Calculated properties

Calculations on P for Si in the film (site 8, with 4 Ti and 5 Si as neighbours) at a contact of amorphous Ti0.50Si0.50 on Si, wide sample 4 with r2SCAN (VASP, relaxed, force limit: 0.015) yield a segregation energy from the bulk of -0.49 eV, a shift of the electron barrier of 0.045 eV and a volume added by the dopant of 8.66 Å³.
Calculations on substitutional B on Si site 1 of plane 3, with 4 Si nearest neighbors, in sample 26 of an amorphous Ti0.50Si0.50 contact to Si with r2SCAN (VASP, relaxed) yield a segregation energy from the bulk of -0.89 eV, a shift of the electron barrier of 0.332 eV and a volume added by the dopant of -11.6 Å³.
Calculations on As for Ge in the film (site 6, with 7 Ti, 1 Ge and 1 Si as neighbours) at a contact of amorphous Ti0.50(Si,Ge)0.50 on Si0.5Ge0.5, sample 4 with HSE06 (VASP, unrelaxed, k points: 2) yield a segregation energy from the bulk of -1.25 eV and a shift of the electron barrier of 0.02 eV.
Calculations on the B-doped a-Ti0.50(Si,Ge)0.50/Si0.5Ge0.5 junction (dopant in place of Ge at film site 1, adjacent to 5 Ti and 1 Ge, sample 13) with r2SCAN (VASP, relaxed, k points: 4) yield a segregation energy from the bulk of -0.03 eV, a shift of the electron barrier of 0.181 eV and a volume added by the dopant of 1.66 Å³.
With r2SCAN (our DFT code, unrelaxed), we obtain for P-doped a-Ti0.50(Si,Ge)0.50/Si0.5Ge0.5 contact sample 15 (dopant on Si site 1, plane 1, coordination: 3 Ge + 1 Si) a segregation energy from the bulk of -0.69 eV and a shift of the electron barrier of -0.540 eV.
With r2SCAN (our DFT code, on VASP's structure), we obtain for substitutional Ga on Si site 1 of plane 3, with 4 Si nearest neighbors, in sample 2 of an amorphous Ti0.50Si0.50 contact to Si a segregation energy from the bulk of -1.02 eV and a shift of the electron barrier of 0.225 eV.
Calculations on substitutional In on Si site 4 of plane 3, with 4 Si nearest neighbors, in sample 2 of an amorphous Ti0.33Si0.67 contact to Si with HSE06 (our DFT code, unrelaxed, k points: 2, spin orbit: False) yield a segregation energy from the bulk of -1.11 eV and a shift of the electron barrier of 0.610 eV.
Calculations on As for Si in plane 2 (site 2, with 1 Ti and 4 Si as neighbours) at a contact of amorphous Ti0.50Si0.50 on Si, sample 7 with HSE06 + SOC yield a segregation energy from the bulk of -0.83 eV and a shift of the electron barrier of -0.170 eV.
Calculations on Al in a void on the film side of the a-Ti0.50Si0.50/Si interface (wide sample 3, site 1, coordinated by 2 Ti and 6 Si) with r2SCAN (VASP, unrelaxed) yield a segregation energy from the bulk of 0.59 eV and a shift of the electron barrier of 0.009 eV.
Calculations on substitutional Ga on Ge site 5 of plane 3, with 2 Ge and 2 Si nearest neighbors, in wide sample 7 of an amorphous Ti0.50(Si,Ge)0.50 contact to Si0.5Ge0.5 with r2SCAN (VASP, relaxed, k points: 3) yield a segregation energy from the bulk of -0.22 eV, a shift of the electron barrier of 0.169 eV and a volume added by the dopant of -2.00 Å³.
With r2SCAN (VASP, relaxed, k points: 4), we obtain for Al for Ge in plane 1 (site 4, with 3 Ti, 2 Ge and 1 Si as neighbours) at a contact of amorphous Ti0.50(Si,Ge)0.50 on Si0.5Ge0.5, sample 9 a segregation energy from the bulk of -0.42 eV, a shift of the electron barrier of 0.190 eV and a volume added by the dopant of -0.473 Å³.